At the r2SCAN meta-GGA level, YTaGe [#139] shows a Drude plasma frequency of 3.39 eV, an RMS Fermi velocity of 4.13 ×10⁵ m/s, a ρλ of 19.5 ×10⁻¹⁶ Ω m², a smallest intraband plasma frequency of 1.77 eV, a ħω_p (max) of 3.96 eV and a ρ_0λ along the best axis of 14.8 ×10⁻¹⁶ Ω m². At the r2SCAN meta-GGA level, CaAuSn [#62] shows a Drude plasma frequency of 3.04 eV, an RMS Fermi velocity of 5.42 ×10⁵ m/s, a ρλ of 31.6 ×10⁻¹⁶ Ω m², a smallest intraband plasma frequency of 2.31 eV, a ħω_p (max) of 3.81 eV and a ρ_0λ along the best axis of 20.3 ×10⁻¹⁶ Ω m². At the r2SCAN meta-GGA level, Ni7GaP2 [#139] shows a Drude plasma frequency of 4.02 eV, an RMS Fermi velocity of 3.72 ×10⁵ m/s, a ρλ of 13.7 ×10⁻¹⁶ Ω m², a smallest intraband plasma frequency of 3.73 eV, a ħω_p (max) of 4.16 eV and a ρ_0λ along the best axis of 12.3 ×10⁻¹⁶ Ω m². According to r2SCAN meta-GGA, RhCuB [#43] has a Drude plasma frequency of 3.06 eV, an RMS Fermi velocity of 4.20 ×10⁵ m/s, a ρλ of 24.0 ×10⁻¹⁶ Ω m², a smallest intraband plasma frequency of 2.57 eV, a ħω_p (max) of 3.29 eV and a ρ_0λ along the best axis of 19.4 ×10⁻¹⁶ Ω m². According to r2SCAN meta-GGA, DyAgPb [#186] has a Drude plasma frequency of 1.93 eV, an RMS Fermi velocity of 5.33 ×10⁵ m/s, a ρλ of 77.7 ×10⁻¹⁶ Ω m², a smallest intraband plasma frequency of 1.35 eV, a ħω_p (max) of 2.17 eV and a ρ_0λ along the best axis of 64.4 ×10⁻¹⁶ Ω m². At the r2SCAN meta-GGA level, LaY3Mn4Si4 [P4mm] shows a Drude plasma frequency of 1.12 eV, an RMS Fermi velocity of 1.55 ×10⁵ m/s, a ρλ of 77.8 ×10⁻¹⁶ Ω m², a smallest intraband plasma frequency of 0.53 eV, a ħω_p (max) of 1.32 eV and a ρ_0λ along the best axis of 55.9 ×10⁻¹⁶ Ω m². According to r2SCAN+U+rVV10, Rb2AgCuBr4Cl2 [#139] has a Drude plasma frequency of 1.83 eV, an RMS Fermi velocity of 4.59 ×10⁵ m/s, a ρλ of 69.9 ×10⁻¹⁶ Ω m², a smallest intraband plasma frequency of 1.21 eV, a ħω_p (max) of 2.07 eV and a ρ_0λ along the best axis of 55.1 ×10⁻¹⁶ Ω m². At the r2SCAN meta-GGA level, Ba2IrAuZn6 [#225] shows a Drude plasma frequency of 2.05 eV, an RMS Fermi velocity of 3.09 ×10⁵ m/s and a ρλ of 43.6 ×10⁻¹⁶ Ω m². According to r2SCAN meta-GGA, Mg2Fe3Sn [#166] has a Drude plasma frequency of 2.01 eV, an RMS Fermi velocity of 1.99 ×10⁵ m/s, a ρλ of 26.6 ×10⁻¹⁶ Ω m², a smallest intraband plasma frequency of 1.94 eV, a ħω_p (max) of 2.04 eV and a ρ_0λ along the best axis of 24.8 ×10⁻¹⁶ Ω m². At the r2SCAN meta-GGA level, Ba3Ge5 [#63] shows a Drude plasma frequency of 2.18 eV, an RMS Fermi velocity of 3.50 ×10⁵ m/s, a ρλ of 37.6 ×10⁻¹⁶ Ω m², a smallest intraband plasma frequency of 2.09 eV, a ħω_p (max) of 2.35 eV and a ρ_0λ along the best axis of 33.1 ×10⁻¹⁶ Ω m². At the r2SCAN meta-GGA level, CePdGa3 [#63] shows a Drude plasma frequency of 3.05 eV, an RMS Fermi velocity of 3.95 ×10⁵ m/s, a ρλ of 22.6 ×10⁻¹⁶ Ω m², a smallest intraband plasma frequency of 2.67 eV, a ħω_p (max) of 3.46 eV and a ρ_0λ along the best axis of 18.0 ×10⁻¹⁶ Ω m². At the r2SCAN meta-GGA level, Y2Pt3Al [#194] shows a Drude plasma frequency of 3.47 eV, an RMS Fermi velocity of 4.21 ×10⁵ m/s, a ρλ of 18.6 ×10⁻¹⁶ Ω m², a smallest intraband plasma frequency of 2.79 eV, a ħω_p (max) of 4.52 eV and a ρ_0λ along the best axis of 11.5 ×10⁻¹⁶ Ω m². According to r2SCAN meta-GGA, Ti4C3N [#221] has a Drude plasma frequency of 4.81 eV, an RMS Fermi velocity of 6.49 ×10⁵ m/s and a ρλ of 13.9 ×10⁻¹⁶ Ω m². At the r2SCAN meta-GGA level, Mg5Rh6Si [#65] shows a Drude plasma frequency of 5.43 eV, an RMS Fermi velocity of 6.79 ×10⁵ m/s, a ρλ of 11.7 ×10⁻¹⁶ Ω m², a smallest intraband plasma frequency of 5.19 eV, a ħω_p (max) of 5.83 eV and a ρ_0λ along the best axis of 10.3 ×10⁻¹⁶ Ω m². According to r2SCAN meta-GGA, SmRh2B2C [#139] has a Drude plasma frequency of 4.61 eV, an RMS Fermi velocity of 5.48 ×10⁵ m/s, a ρλ of 14.0 ×10⁻¹⁶ Ω m², a smallest intraband plasma frequency of 4.30 eV, a ħω_p (max) of 4.76 eV and a ρ_0λ along the best axis of 13.3 ×10⁻¹⁶ Ω m². According to r2SCAN meta-GGA, NbFe2Pt3 [P4/mmm] has a Drude plasma frequency of 4.92 eV, an RMS Fermi velocity of 5.39 ×10⁵ m/s, a ρλ of 11.5 ×10⁻¹⁶ Ω m², a smallest intraband plasma frequency of 2.33 eV, a ħω_p (max) of 5.80 eV and a ρ_0λ along the best axis of 8.22 ×10⁻¹⁶ Ω m². According to r2SCAN meta-GGA, YPd2Ge2 [P4/nmm] has a Drude plasma frequency of 5.05 eV, an RMS Fermi velocity of 5.92 ×10⁵ m/s, a ρλ of 12.1 ×10⁻¹⁶ Ω m², a smallest intraband plasma frequency of 3.93 eV, a ħω_p (max) of 5.52 eV and a ρ_0λ along the best axis of 10.2 ×10⁻¹⁶ Ω m². According to r2SCAN meta-GGA, Co4Ni5 [I4/m] has a Drude plasma frequency of 6.39 eV, an RMS Fermi velocity of 4.26 ×10⁵ m/s, a ρλ of 7.30 ×10⁻¹⁶ Ω m², a smallest intraband plasma frequency of 5.92 eV, a ħω_p (max) of 7.25 eV and a ρ_0λ along the best axis of 4.74 ×10⁻¹⁶ Ω m². At the r2SCAN meta-GGA level, Sr3Ni4Ga4 [#217] shows a Drude plasma frequency of 2.55 eV, an RMS Fermi velocity of 3.27 ×10⁵ m/s and a ρλ of 25.7 ×10⁻¹⁶ Ω m². At the r2SCAN meta-GGA level, V6Ru5Rh [#12] shows a Drude plasma frequency of 2.32 eV, an RMS Fermi velocity of 2.26 ×10⁵ m/s, a ρλ of 23.6 ×10⁻¹⁶ Ω m², a smallest intraband plasma frequency of 1.67 eV, a ħω_p (max) of 3.07 eV and a ρ_0λ along the best axis of 13.3 ×10⁻¹⁶ Ω m². According to r2SCAN meta-GGA, Y4B3C4 [#2] has a Drude plasma frequency of 3.17 eV, an RMS Fermi velocity of 5.63 ×10⁵ m/s, a ρλ of 28.9 ×10⁻¹⁶ Ω m², a smallest intraband plasma frequency of 1.94 eV, a ħω_p (max) of 3.77 eV and a ρ_0λ along the best axis of 21.4 ×10⁻¹⁶ Ω m². According to r2SCAN meta-GGA, Ti4C3 [#166] has a Drude plasma frequency of 2.86 eV, an RMS Fermi velocity of 3.14 ×10⁵ m/s, a ρλ of 20.0 ×10⁻¹⁶ Ω m², a smallest intraband plasma frequency of 2.35 eV, a ħω_p (max) of 3.09 eV and a ρ_0λ along the best axis of 17.4 ×10⁻¹⁶ Ω m². According to r2SCAN meta-GGA, ZrPtAuZn [F-43m] has a Drude plasma frequency of 5.97 eV, an RMS Fermi velocity of 6.82 ×10⁵ m/s and a ρλ of 9.73 ×10⁻¹⁶ Ω m². At the r2SCAN meta-GGA level, Sr2Zn5Ge [Cmcm] shows a Drude plasma frequency of 3.14 eV, an RMS Fermi velocity of 3.76 ×10⁵ m/s, a ρλ of 20.9 ×10⁻¹⁶ Ω m², a smallest intraband plasma frequency of 2.75 eV, a ħω_p (max) of 3.57 eV and a ρ_0λ along the best axis of 17.2 ×10⁻¹⁶ Ω m². At the r2SCAN meta-GGA level, HfRhPtZn [F-43m] shows a Drude plasma frequency of 5.63 eV, an RMS Fermi velocity of 5.35 ×10⁵ m/s and a ρλ of 9.16 ×10⁻¹⁶ Ω m². At the r2SCAN meta-GGA level, Cu6ZnIn [#187] shows a Drude plasma frequency of 7.90 eV, an RMS Fermi velocity of 10.4 ×10⁵ m/s, a ρλ of 8.71 ×10⁻¹⁶ Ω m², a smallest intraband plasma frequency of 7.38 eV, a ħω_p (max) of 8.85 eV and a ρ_0λ along the best axis of 6.96 ×10⁻¹⁶ Ω m². According to r2SCAN meta-GGA, Ti3N [R-3c] has a Drude plasma frequency of 2.75 eV, an RMS Fermi velocity of 2.30 ×10⁵ m/s, a ρλ of 15.5 ×10⁻¹⁶ Ω m², a smallest intraband plasma frequency of 2.40 eV, a ħω_p (max) of 3.35 eV and a ρ_0λ along the best axis of 11.0 ×10⁻¹⁶ Ω m². According to r2SCAN meta-GGA, Mg2RhSn2 [#12] has a Drude plasma frequency of 4.71 eV, an RMS Fermi velocity of 7.13 ×10⁵ m/s, a ρλ of 16.9 ×10⁻¹⁶ Ω m², a smallest intraband plasma frequency of 3.45 eV, a ħω_p (max) of 5.48 eV and a ρ_0λ along the best axis of 13.4 ×10⁻¹⁶ Ω m². According to r2SCAN meta-GGA, Zr2NiN [#63] has a Drude plasma frequency of 4.47 eV, an RMS Fermi velocity of 4.87 ×10⁵ m/s, a ρλ of 12.9 ×10⁻¹⁶ Ω m², a smallest intraband plasma frequency of 2.06 eV, a ħω_p (max) of 5.52 eV and a ρ_0λ along the best axis of 8.74 ×10⁻¹⁶ Ω m². According to r2SCAN meta-GGA, CoNi8 [#139] has a Drude plasma frequency of 6.65 eV, an RMS Fermi velocity of 4.74 ×10⁵ m/s, a ρλ of 7.09 ×10⁻¹⁶ Ω m², a smallest intraband plasma frequency of 6.54 eV, a ħω_p (max) of 6.71 eV and a ρ_0λ along the best axis of 6.97 ×10⁻¹⁶ Ω m². At the r2SCAN meta-GGA level, YGa5Al [#123] shows a Drude plasma frequency of 6.13 eV, an RMS Fermi velocity of 8.82 ×10⁵ m/s, a ρλ of 12.2 ×10⁻¹⁶ Ω m², a smallest intraband plasma frequency of 5.57 eV, a ħω_p (max) of 6.39 eV and a ρ_0λ along the best axis of 11.7 ×10⁻¹⁶ Ω m². According to r2SCAN+rVV10, BaCaNiZn [#160] has a Drude plasma frequency of 2.88 eV, an RMS Fermi velocity of 4.12 ×10⁵ m/s, a ρλ of 26.4 ×10⁻¹⁶ Ω m², a smallest intraband plasma frequency of 2.69 eV, a ħω_p (max) of 2.97 eV and a ρ_0λ along the best axis of 24.1 ×10⁻¹⁶ Ω m².